DFT results

C2 Ca1 Co2 Lu1 (space group #115)
functional: r²SCAN
mass per unit volume: 6.50 g/cm³
decomposition energy (negative if stable): 103 meV/atom
cohesive energy of the solid: 5.36 eV atom⁻¹
electronic DOS g(E$_{F}$): 0.52 per eV per atom

Cu1 Pd1 Te3 (space group #164)
functional: r2SCAN+rVV10
mass per unit volume: 7.55 g/cm³
decomposition energy (negative if stable): 3 meV/atom
cohesive energy of the solid: 3.45 eV atom⁻¹
electronic DOS g(E$_{F}$): 0.42 per eV per atom

Cu8 F60 Mn1 Ta10 (space group #87)
functional: r2SCAN+U
mass per unit volume: 3.02 g/cm³
decomposition energy (negative if stable): 63 meV/atom

Ga1 Ni3 Si2 (space group #191)
functional: r²SCAN
mass per unit volume: 6.47 g/cm³
decomposition energy (negative if stable): 13 meV/atom
cohesive energy of the solid: 4.81 eV atom⁻¹
electronic DOS g(E$_{F}$): 0.31 per eV per atom

Ge2 Se7 W1 (space group #7)
functional: r²SCAN
mass per unit volume: 4.83 g/cm³
decomposition energy (negative if stable): 33 meV/atom
cohesive energy of the solid: 3.68 eV atom⁻¹

WFeBi2 (space group P-3m1)
functional: r2SCAN+rVV10
mass per unit volume: 11.04 g/cm³
decomposition energy (negative if stable): 73 meV/atom
cohesive energy of the solid: 4.53 eV atom⁻¹
electronic DOS g(E$_{F}$): 0.35 per eV per atom

Cu3 Mo1 O6 (space group #2)
functional: r²SCAN
mass per unit volume: 5.42 g/cm³
decomposition energy (negative if stable): 36 meV/atom

Sc3In2N5 (space group P-3m1)
functional: r²SCAN
mass per unit volume: 6.08 g/cm³
decomposition energy (negative if stable): 80 meV/atom
cohesive energy of the solid: 5.35 eV atom⁻¹

As3 S6 Sc1 (space group #173)
functional: r2SCAN+rVV10
mass per unit volume: 2.97 g/cm³
decomposition energy (negative if stable): 102 meV/atom
cohesive energy of the solid: 3.77 eV atom⁻¹

Ga1 Mn2 Ni5 (space group #139)
functional: r²SCAN
mass per unit volume: 8.57 g/cm³
decomposition energy (negative if stable): 35 meV/atom
cohesive energy of the solid: 4.33 eV atom⁻¹
electronic DOS g(E$_{F}$): 0.55 per eV per atom

O5 Ta2 (space group #141), non-spin-polarized
functional: r²SCAN
mass per unit volume: 7.60 g/cm³
cohesive energy of the solid: 7.39 eV atom⁻¹
expt.: O5 Ta2 (phase not stated): density = 8.02 g/cm³; O5 Ta2 (rhombic): cohesive energy = 7.1745 eV per atom (0 K)

ScSbN (space group P21/m)
functional: r2SCAN+rVV10
mass per unit volume: 5.61 g/cm³
decomposition energy (negative if stable): 52 meV/atom
cohesive energy of the solid: 5.39 eV atom⁻¹
electronic DOS g(E$_{F}$): 0.10 per eV per atom

Cr2 Ir1 Se5 (space group #8)
functional: r2SCAN+rVV10
mass per unit volume: 7.33 g/cm³
decomposition energy (negative if stable): 61 meV/atom
cohesive energy of the solid: 4.19 eV atom⁻¹
electronic DOS g(E$_{F}$): 0.22 per eV per atom

Cu2Ta2Se5 (space group P2)
functional: r2SCAN+rVV10
mass per unit volume: 7.49 g/cm³
decomposition energy (negative if stable): 36 meV/atom
cohesive energy of the solid: 4.96 eV atom⁻¹
electronic DOS g(E$_{F}$): 0.21 per eV per atom

La2Cu2O5 (space group Pbam)
functional: r2SCAN+U
mass per unit volume: 7.17 g/cm³
decomposition energy (negative if stable): 18 meV/atom

O2 Sr1 Ti1 (space group #148)
functional: r2SCAN+U
mass per unit volume: 4.91 g/cm³
decomposition energy (negative if stable): 258 meV/atom

Ca1 O5 Ru1 (space group #194)
functional: r²SCAN
mass per unit volume: 3.55 g/cm³
decomposition energy (negative if stable): 237 meV/atom
cohesive energy of the solid: 4.55 eV atom⁻¹

β-MnO$_{2}$
functional: r²SCAN
mass per unit volume: 5.25 g/cm³
cohesive energy of the solid: 4.98 eV atom⁻¹
expt.: density = 5.03 g/cm³ (pyrolusite, 298 K), cohesive energy = 4.4716 eV per atom (tetragonal, 0 K)

Al2 Fe1 Te6 Zn1 (space group #1)
functional: r2SCAN+rVV10
mass per unit volume: 5.68 g/cm³
decomposition energy (negative if stable): 72 meV/atom
cohesive energy of the solid: 3.26 eV atom⁻¹
electronic DOS g(E$_{F}$): 0.04 per eV per atom

As3 Pd5 (space group #55)
functional: r2SCAN+rVV10
mass per unit volume: 9.82 g/cm³
decomposition energy (negative if stable): 85 meV/atom
cohesive energy of the solid: 4.22 eV atom⁻¹
electronic DOS g(E$_{F}$): 0.41 per eV per atom

Al4 Be15 O21 (space group #157)
functional: HSE06
mass per unit volume: 3.05 g/cm³
decomposition energy (negative if stable): 127 meV/atom

orthorhombic PdGe
functional: r²SCAN
mass per unit volume: 9.21 g/cm³
decomposition energy (negative if stable): -27 meV/atom
cohesive energy of the solid: 4.41 eV atom⁻¹
electronic DOS g(E$_{F}$): 0.25 per eV per atom

Cs2BaI4 (space group R-3)
functional: r²SCAN
mass per unit volume: 4.01 g/cm³
decomposition energy (negative if stable): 33 meV/atom
cohesive energy of the solid: 3.10 eV atom⁻¹
expt.: Cs2BaI4 (phase not stated): density = 4.5 g/cm³ (Eu-doped)

Na2SO4 (space group Pnma)
functional: r²SCAN
mass per unit volume: 2.73 g/cm³
decomposition energy (negative if stable): 6 meV/atom
cohesive energy of the solid: 4.32 eV atom⁻¹
expt.: Na2SO4 (Fddd): cohesive energy = 2877.2 kJ/mol (enthalpy of atomisation at 298 K); Na2SO4 (thenardite, Fddd): density = 2.6 g/cm³